First-principles data

- AlB2N3 in #119, (110) biaxial strain, ε = +1.5%: PBEsol on HSE06 bands + spin-orbit coupling isotropically averaged electron mobility μ_e at 300 K 640.4 cm²/(V s), μ_n (∥ strain plane, avg., 300 K) 749.5 cm²/(V s), electron mobility perpendicular to the strained plane at 300 K 422.4 cm²/(V s), isotropically averaged hole mobility (T = 300 K) 123.7 cm²/(V s), μ_h (strain-plane average, 300 K) 107.2 cm²/(V s), hole mobility μ_h normal to the plane of strain at 300 K 156.9 cm²/(V s)